Formula	Symmetry	System	Functional	Remark	Result
Al6C3S2Se	No. 157	-	DFT (PBEsol)	-	volume 16 Å³ per atom
AuCu3Sn4	P2/m	neutral Au vacancy, 32-atom cell	DFT (PBEsol)	-	density of states within about 0.4 eV of the Fermi level 0.376 states/eV per atom
LiCuO2	C2/m	(100) surface, 10.0 Å film	DFT (PBEsol)	-	surface energy 0.3 J/m²
AlCdInTe4	No. 82	neutral vacancy on the cadmium sublattice, 35-atom cell, chemical potentials of the pure elements	MACE-MPA-0+D3(BJ) (machine-learned potential)	-	formation energy 1.7 eV
CdHgS2	R3m	(11-20) surface, 6.2 Å film	HSE06@PBE	-	ionization potential 6.3 eV
C3GePb2Si3Sn3	No. 8	-	r2SCAN meta-GGA	doubtful: the cell and its end members may not have kept one structure	energy of mixing from GeSiCSn and PbSiCSn in the Cm structure 48.49 meV/atom
Y2GeSiO7	Cm	-	MACE-MPA-0+D3(BJ) (machine-learned potential)	-	volume 14 Å³ per atom
AlGaSb2	No. 156	-	DFT (PBEsol)	doubtful: the gap is so narrow that the bands may be crossed or inverted	theoretical band gap 0.1 eV